| formula | symmetry | theory | calculated band gap [eV] |
|---|---|---|---|
| monoclinic BiI2Br | C2/m | DFT-HSE06 | 2.91 |
| monoclinic Ca2BrCl3 | C2/m | DFT-HSE06 | 6.34 |
| MnSb4Se7 | Cm | DFT-HSE06 | 0.92 |
| Mn2NiGe2 | Pmc21 | DFT-r2SCAN | 0.00 |
| rhombohedral sodium hexachloropalladate(IV) | R-3 | DFT-HSE06 | 2.53 |
| monoclinic RuMn3Nb2 | C2/m | DFT-r2SCAN | 0.00 |
| cubic NaRb7Ge8 | Pa-3 | DFT-r2SCAN | 1.78 |
| monoclinic LiCl2F8 | C2/c | DFT-HSE06 | 0.00 |